Formula	Symmetry	System	Method	Result
YRhSb	F-43m	(110) surface, 11.4 Å film	DFT-HSE06	calculated Eg 0.00 eV
AgAlSiSe4	I-4, no. 82	substitutional manganese impurity at the silver site, site fraction 1/5	DFT-r2SCAN	substitution energy 0.32 eV